Simulation summary

With DFT-HSE06, we obtain for a (001) slab of monoclinic Cs1 I3 Zn1 (C2/m) (12.3 Å thick layer) an average nearest-neighbor distance of 2.869 angstrom, a film thickness (nucleus to nucleus) of 9.572 angstrom and a minimum nearest-neighbour distance of 2.567 angstrom.
Calculations on a (100) slab of orthorhombic Ag2 Cu1 Sn1 (Pmmn) (4.6 Å thick layer) with DFT-r2SCAN yield an average nearest-neighbor distance of 2.780 angstrom, a film thickness (nucleus to nucleus) of 2.677 angstrom and a minimum nearest-neighbour distance of 2.769 angstrom.
With DFT-r2SCAN, we obtain for a (0001) slab of hexagonal Ca1 Mg3 (P63/mmc) (10.6 Å thick layer) an average nearest-neighbor distance of 3.265 angstrom, a film thickness (nucleus to nucleus) of 8.299 angstrom and a minimum nearest-neighbour distance of 3.187 angstrom.
Calculations on a (110) film of Mg8La (about 14 Å thick ({100} on the underlying cubic axes), with In for the outermost Mg) with DFT-PBEsol yield an average nearest-neighbor distance of 3.112 angstrom, a thickness d from the bottommost to the topmost atom of 11.53 angstrom and a nearest-neighbour distance from a substitution site to the rest of the slab of 3.128 angstrom.
Calculations on a (010) slab of orthorhombic In2 O8 Sn1 Te1 (Cmmm) (10.5 Å thick layer) with DFT-HSE06 yield an average nearest-neighbor distance of 1.972 angstrom, a film thickness (nucleus to nucleus) of 9.553 angstrom and a minimum nearest-neighbour distance of 1.892 angstrom.
Calculations on a (100) slab of monoclinic As2 Ga5 P3 (C2) (13.1 Å thick layer) with DFT-r2SCAN yield an average nearest-neighbor distance of 2.405 angstrom, a film thickness (nucleus to nucleus) of 12.17 angstrom and a minimum nearest-neighbour distance of 2.340 angstrom.
Calculations on a nanosheet of monoclinic Bi1 Br6 Rh1 (C2) (number of layers: 1) with HSE06+D3 yield an average nearest-neighbor distance of 2.540 angstrom, a thickness d from the bottommost to the topmost atom of 2.991 angstrom and a lattice parameter a of 6.858 angstrom.
With DFT-PBEsol, we obtain for a (001) film of MgZrN2 (about 11 Å thick ({11-20} on the underlying hexagonal axes), with Cu for the outermost Mg) an average nearest-neighbor distance of 2.021 angstrom, a thickness d from the bottommost to the topmost atom of 9.364 angstrom and a nearest-neighbour distance from a substitution site to the rest of the slab of 1.949 angstrom.
With DFT-r2SCAN, we obtain for a (10-10) slab of trigonal Au2 Ni1 Sc3 (P-3m1) (4.0 Å thick layer) an average nearest-neighbor distance of 2.590 angstrom, a film thickness (nucleus to nucleus) of 2.785 angstrom and a minimum nearest-neighbour distance of 2.359 angstrom.
Calculations on a nanosheet of monoclinic Bi2 In3 Sb1 Te9 (Cm) (N = 2 layers) with HSE06+D3 yield an average nearest-neighbor distance of 2.935 angstrom, a thickness d from the bottommost to the topmost atom of 17.56 angstrom and a mean interlayer distance of 10.35 angstrom.
Calculations on a (110) slab of monoclinic trivanadium tetrasulfide (C2/m) (6.1 Å thick layer) with DFT-PBEsol (remark: not the ground state) yield an average nearest-neighbor distance of 2.238 angstrom, a film thickness (nucleus to nucleus) of 5.539 angstrom and a minimum nearest-neighbour distance of 2.198 angstrom.
With DFT-r2SCAN, we obtain for a (11-20) slab of hexagonal As1 Ga1 Hf4 N2 (P-6m2) (4.9 Å thick layer) an average nearest-neighbor distance of 2.287 angstrom, a film thickness (nucleus to nucleus) of 4.217 angstrom and a minimum nearest-neighbour distance of 2.100 angstrom.
Calculations on the (10-11) surface of V4C3 (R-3m) (12.5 Å film) with DFT-r2SCAN yield an average nearest-neighbor distance of 1.978 angstrom, a film thickness (nucleus to nucleus) of 12.03 angstrom and a minimum nearest-neighbour distance of 1.875 angstrom.
Calculations on a (10-10) slab of trigonal Al4 Fe7 Ga1 (P-3m1) (3.5 Å thick layer) with DFT-PBEsol yield an average nearest-neighbor distance of 2.389 angstrom, a film thickness (nucleus to nucleus) of 2.776 angstrom and a minimum nearest-neighbour distance of 2.378 angstrom.
With DFT-HSE06, we obtain for a (101) slab of tetragonal YTOS (I4/mmm) (3.7 Å thick layer) an average nearest-neighbor distance of 2.062 angstrom, a film thickness (nucleus to nucleus) of 3.038 angstrom and a minimum nearest-neighbour distance of 1.734 angstrom.
Calculations on a (100) slab of tetragonal Ge2 Ta1 Ti2 (P4/mbm) (13.5 Å thick layer) with DFT-r2SCAN yield an average nearest-neighbor distance of 2.587 angstrom, a film thickness (nucleus to nucleus) of 12.29 angstrom and a minimum nearest-neighbour distance of 2.532 angstrom.
Calculations on a (100) slab of orthorhombic Au1 Nb1 Ru1 (Cmcm) (7.6 Å thick layer) with DFT-r2SCAN yield an average nearest-neighbor distance of 2.614 angstrom, a film thickness (nucleus to nucleus) of 6.260 angstrom and a minimum nearest-neighbour distance of 2.448 angstrom.
With DFT-r2SCAN, we obtain for a (100) slab of tetragonal Au1 Nb2 (P4/nmm) (6.7 Å thick layer) an average nearest-neighbor distance of 2.702 angstrom, a film thickness (nucleus to nucleus) of 5.119 angstrom and a minimum nearest-neighbour distance of 2.615 angstrom.
Calculations on a (110) slab of tetragonal Cu1 Pd2 V1 (P4/mmm) (9.6 Å thick layer) with DFT-r2SCAN yield an average nearest-neighbor distance of 2.547 angstrom, a film thickness (nucleus to nucleus) of 7.824 angstrom and a minimum nearest-neighbour distance of 2.454 angstrom.
Calculations on a (11-20) slab of trigonal I1 Na1 O6 Pd1 (P312) (10.3 Å thick layer) with DFT-r2SCAN yield an average nearest-neighbor distance of 1.923 angstrom, a film thickness (nucleus to nucleus) of 9.982 angstrom and a minimum nearest-neighbour distance of 1.779 angstrom.
With DFT-r2SCAN, we obtain for a (110) slab of tetragonal Ba4 In1 Mg1 (P4/mmm) (9.0 Å thick layer) an average nearest-neighbor distance of 3.639 angstrom, a film thickness (nucleus to nucleus) of 6.111 angstrom and a minimum nearest-neighbour distance of 3.582 angstrom.
With DFT-r2SCAN, we obtain for the (001) surface of Rh2B (Pnnm) (9.4 Å film) an average nearest-neighbor distance of 2.056 angstrom, a film thickness (nucleus to nucleus) of 7.871 angstrom and a minimum nearest-neighbour distance of 2.034 angstrom.
Calculations on a (100) film of RhNi3 (about 8 Å thick ({0001} on the underlying hexagonal axes), with Co for the outermost Ni) with DFT-PBEsol yield an average nearest-neighbor distance of 2.464 angstrom, a thickness d from the bottommost to the topmost atom of 6.151 angstrom and a nearest-neighbour distance from a substitution site to the rest of the slab of 2.452 angstrom.
With DFT-PBEsol, we obtain for a (100) film of Pt2Al (about 11 Å thick, with Au for the outermost Pt) an average nearest-neighbor distance of 2.562 angstrom, a thickness d from the bottommost to the topmost atom of 10.13 angstrom and a nearest-neighbour distance from a substitution site to the rest of the slab of 2.694 angstrom.
Calculations on a (100) slab of orthorhombic Mg4 Sn3 (Immm) (8.1 Å thick layer) with DFT-r2SCAN yield an average nearest-neighbor distance of 3.018 angstrom, a film thickness (nucleus to nucleus) of 6.537 angstrom and a minimum nearest-neighbour distance of 2.944 angstrom.
Calculations on a (100) slab of monoclinic Al1 Au2 Ca2 (C2/c) (19.7 Å thick layer) with DFT-r2SCAN yield an average nearest-neighbor distance of 2.779 angstrom, a film thickness (nucleus to nucleus) of 18.18 angstrom and a minimum nearest-neighbour distance of 2.584 angstrom.
With HSE06+D3, we obtain for a nanosheet of monoclinic bismuth sulfide bromide (P21/m) (N = 5 layers) an average nearest-neighbor distance of 2.745 angstrom, a thickness d from the bottommost to the topmost atom of 28.04 angstrom and a mean interlayer distance of 6.163 angstrom.
With DFT-r2SCAN, we obtain for a (10-10) slab of trigonal Ba2 In1 Pt4 Sn1 (P-3m1) (12.0 Å thick layer) an average nearest-neighbor distance of 2.800 angstrom, a film thickness (nucleus to nucleus) of 10.37 angstrom and a minimum nearest-neighbour distance of 2.616 angstrom.
Calculations on the (110) surface of Sc2PtPd (Fm-3m) (11.5 Å film) with DFT-r2SCAN yield an average nearest-neighbor distance of 2.764 angstrom, a film thickness (nucleus to nucleus) of 9.311 angstrom and a minimum nearest-neighbour distance of 2.654 angstrom.
With DFT-HSE06, we obtain for the (100) surface of CdZn4S5 (Imm2) (5.8 Å film) an average nearest-neighbor distance of 2.309 angstrom, a film thickness (nucleus to nucleus) of 4.327 angstrom and a minimum nearest-neighbour distance of 2.263 angstrom.
Calculations on a (001) slab of monoclinic Pb4 S1 Se2 Te1 (C2/m) (21.3 Å thick layer) with DFT-r2SCAN yield an average nearest-neighbor distance of 2.915 angstrom, a film thickness (nucleus to nucleus) of 21.34 angstrom and a minimum nearest-neighbour distance of 2.710 angstrom.
Calculations on a (10-11) slab of rhombohedral C3 Hf4 (R-3m) (8.5 Å thick layer) with DFT-r2SCAN yield an average nearest-neighbor distance of 2.180 angstrom, a film thickness (nucleus to nucleus) of 7.747 angstrom and a minimum nearest-neighbour distance of 2.023 angstrom.